Computed values

K₂N₂F [P-1, #2] / r2SCAN / unit cell dimension a: 3.785 Å / cell parameter along the b axis: 3.956 Å / unit cell dimension c: 7.240 Å
Ta₂Ir₅RuSi₄ [I4/mmm, #139] / PBEsol / volume: 13.7 Å^3/atom
In₂GaP₂Sb [I-4m2, #119], (100)-oriented surface, 6.3 Å film / HISS / conduction band minimum below the vacuum level: 4.58 eV
BaInTaO₅ [C2/c, #15], (010)-oriented surface, 9.7 Å film / r2SCAN / conduction band minimum below the vacuum level: 4.09 eV
RuRhPtAl₃ [Amm2, #38], (010)-oriented surface, 8.3 Å film / r2SCAN / average nearest-neighbor distance ⟨dNN⟩: 2.554 Å / geometric slab thickness excluding atomic radii: 6.364 Å / minimum nearest-neighbour distance: 2.515 Å
UB2O6 [C2/c], sheet, 1 layer / r²SCAN+D3(BJ) / energy of cleavage: 0.37 J/m2
inverse spinel magnesium orthotitanate [Imma, #74], neutral missing oxygen atom (v_O) (next to 3 Mg and 1 Ti), 28-atom cell / PBEsol / mean radial shift ⟨Δr⟩ of the defect's first neighbours (negative if inward): 0.113 Å / maximum change in position of a host atom: 0.182 Å
NdRh₂Ge₂ [I4/mmm, #139], (100)-oriented surface, 4.1 Å film / MACE-MPA-0 (machine-learned potential) / surface energy σ: 1.32 J/m2
InBiS [C2/m], sheet, 2 layers / MS-PBEl / conduction band minimum below the vacuum level: 3.59 eV
NaBeP [P63/mmc], (11-20) surface, 7.3 Å film / HSE06 / theoretical direct gap Eg,dir: 2.477 eV
distrontium cuprate [Immm, #71] / BLYP / electronic density of states near the Fermi level (within about 0.4 eV): 0.128 states/eV per atom
NaSrAs [F-43m, #216] / HSE06 / theoretical largest energy gap near the Fermi level: 1.991 eV / theoretical gap between the highest occupied and lowest unoccupied levels: 1.991 eV
RbTlAu₂I₄ [I222, #23], (001)-oriented surface, 8.7 Å film / optB88-vdW / conduction band minimum below the vacuum level: 2.95 eV
Fe₃Co [P4/nmm, #129], neutral missing iron atom (v_Fe) (site 2 of 3), 32-atom cell / r2SCAN / mean radial shift ⟨Δr⟩ of the defect's first neighbours (negative if inward): -0.058 Å / maximum change in position of a host atom: 0.081 Å
NbCuTe₂ [P2₁/m, #11], (010)-oriented surface, 7.5 Å film / r2SCAN / surface energy σ: 0.55 J/m2
CoTi₂Se₄ [C2/m, #12], (001)-oriented surface, 10.7 Å film / PBEsol+DMFT / largest persistent d-electron local moment in the paramagnet: 0.785 μB / largest equal-time local magnetic moment of any d shell: 1.586 μB / quasiparticle mass enhancement factor m*/mb: 2.148
SrCa₅Se₆ [C2/m, #12], (010)-oriented surface, 12.6 Å film / r2SCAN / theoretical band gap: 2.20 eV
LaSnBi2 [C2/m] / PBEsol / volume: 28.9 Å^3/atom
Ba₇Al₁₃ [P-3m1, #164], potassium on the barium site (K_Ba) (site 2 of 4), 1 in 14 / HSE06 (remark: doubtful: this method may have relaxed the cell to another structure than the given one) / electronic density of states near the Fermi level (within about 0.4 eV): 0.331 states/eV per atom
YFe4Si2 [P42/mnm], (100) surface, 10.5 Å film / HISS / net spin moment: 1.43 μB/atom
ordered SnS₀.₂Te₀.₈ [R-3m, #166], (11-20)-oriented surface, 8.8 Å film / PBEsol / theoretical band gap: 0.56 eV
ScSnGe₂ [Cmcm, #63] / r2SCAN / volume: 20.6 Å^3/atom
CoNiAs [Pnma], neutral As-on-Co antisite, 24-atom cell / v2-sregTM / electronic density of states near the Fermi level (within about 0.4 eV): 0.661 states/eV per atom
Zr₆FeAs₂ [P-62m, #189], lead on the arsenic site (Pb_As), 1 in 6 / r2SCAN / electronic density of states near the Fermi level (within about 0.4 eV): 0.892 states/eV per atom